Simulation summary

crystal; symmetry; system; method; remark; calculated smallest direct gap [eV]
HgZnSeTe; P3m1; (11-20) surface, 8.6 Å film; HISS; -; 2.061
LaNaSe2; R-3m; -; DFT (LDA); -; 2.466
K3BAs2; C2/c; (110) surface plane, 19.0-Å-thick slab; HISS; -; 2.164
MgCaSb2; -; slab cut parallel to the (100) plane, film thickness ca. 9 Å, Miller indices {100} referred to the underlying tetragonal lattice; optPBE-vdW; doubtful: the gap is so narrow that the bands may be crossed or inverted; 0.275